DFT results

Q: What does DFT-LDA give for monoclinic TiV2Nb2Cr2 in C2/m (remark: doubtful: it includes the strain energy of another functional's geometry)?
A: The E_form is 0.07 eV/atom.